Pr3Mo2N6 (I4/mmm), (102) surface by r2SCAN meta-GGA => work function 3.01 eV
Mn3CoSi (No. 198), (100) face by r2SCAN meta-GGA => work function 4.13 eV